Simulation summary

boron nitride (BN) (space group F-43m), struck B lattice atom, bonded to 4 N, 184-atom cell at 0 K, kicked along [0.34 0.92 -1], 49° from pointing at a bonded neighbour, on a line that passes 0.6 Å from the B atom 2.5 Å ahead, one trajectory after a recoil of 74 eV by r²SCAN molecular dynamics -> time of the highest potential energy 31.8 fs, distance of the struck atom from its site (at the highest potential energy) 3.12 Å, closest B-B approach in the cell 1.03 Å, closest B-N approach in the cell 0.87 Å, closest N-N approach in the cell 1.74 Å
disilicon dinitride oxide (Si2N2O), struck O lattice atom, sinoite structure, axes c < b < a, bonded to 2 Si, 200-atom cell at 0 K, kicked about 3° off [100], 18° from pointing at a bonded neighbour, on a line that passes 0.5 Å from the Si atom 1.6 Å ahead, one trajectory after a recoil of 35.7 eV by r²SCAN molecular dynamics -> time of the highest potential energy 75.2 fs, distance of the struck atom from its site (at the highest potential energy) 3.77 Å, closest N-N approach in the cell 2.49 Å, closest N-O approach in the cell 1.87 Å, closest N-Si approach in the cell 1.40 Å, closest O-O approach in the cell 1.34 Å
tungsten disulfide (WS2), struck S lattice atom, 2H polytype, bonded to 3 W, 150-atom cell at 0 K, at r2SCAN+rVV10's lattice, kicked along [-0.18 -0.82 1 0.12], 50° from pointing at a bonded neighbour, on a line that passes 0.8 Å from the W atom 3.9 Å ahead, one trajectory after a recoil of 11.9 eV by r²SCAN molecular dynamics -> time of the highest potential energy 65.8 fs, distance of the struck atom from its site (at the highest potential energy) 2.17 Å, closest S-S approach in the cell 1.82 Å, closest S-W approach in the cell 1.97 Å, closest W-W approach in the cell 2.80 Å